DFT results

1. cubic terbium phosphide (space group Fm-3m): r2SCAN density 6.82 g/cm³, energy above competing phases -268 meV/atom, states at Fermi level 0.08 per eV per atom